Computed values

Ni₃Si (space group Pm3̄m), fluorine trapped by the nickel vacancy by RPBE on rescaled r²SCAN geometries (remark: not checked against measurements) → log10 of the vacancy-to-host-atom ratio at which half of the fluorine is trapped at 100 °C -29.9, log10 of the vacancy-to-host-atom ratio at which half of the fluorine is trapped at 400 °C -17.1, log10 of the vacancy-to-host-atom ratio at which half of the fluorine is trapped at 800 °C -11.1